Computed values

When an S atom (in C2H5S; bonded to C, and to Al of the surface; accepting an H bond from O) of reacted EtSH (split into C2H5S (on Al) and H (on O)) on pristine α-Al₂O₃(1-102) (coverage 0.82 per nm²) is calculated with PBEsol ΔSCF on r2SCAN+rVV10 geometries (remark: its lab check passed, but had no case like this; other products may be lower), the S 2p3/2 core-level binding energy (CLBE, from the surface's pre-adsorption vacuum level, aligned to one measured peak) is 166.81 eV.
We ran r2SCAN ΔSCF on r2SCAN+rVV10 geometries on an S atom (bonded to 2 H, and to Al of the surface; donating 2 H bonds to F) of intact adsorbed H2S on AlN(0001) surface with three F atoms per four surface Al atoms (coverage 1.00 per nm²) (remark: its lab check passed, but had no case like this; the slab has an unscreened polarization field; the slab's own field lowers the top's lines by roughly 0.55 eV against the substrate's; a bond of the surface opens) and found that its S 2p3/2 core-level binding energy (CLBE, from the surface's pre-adsorption vacuum level, aligned to one measured peak) is 170.15 eV.
We ran r2SCAN ΔSCF on r2SCAN+rVV10 geometries on an S atom (in a molecule with no bond to the surface; bonded to 2 C) of intact adsorbed thiophene on am-HfO₂ with a surface OH concentration of 6.7 per nm² (coverage 0.84 per nm²) (remark: its lab check passed, but had no case like this; one small patch, and a learned potential made the glass) and found that its S 2p3/2 core-level binding energy (CLBE, from the surface's pre-adsorption vacuum level, aligned to one measured peak) is 168.88 eV.
When a surface S atom (bonded to Ge, and to Ti of the adsorbate; 0.2 Å below the adsorbate-free surface's top heavy atom) beside the adsorbed product of the step S-H* + TiCl4 → S-TiCl3* + HCl on (SH + H)/Ge(100)-(2×1) (one pair per dimer, all SH on one side of the row) (coverage 0.78 per nm²) is calculated with PBEsol ΔSCF on r2SCAN+rVV10 geometries (remark: its lab check passed, but had no case like this; the product may have lower forms), the S 2p3/2 core-level binding energy (CLBE, from the surface's pre-adsorption vacuum level, aligned to one measured peak) is 166.79 eV.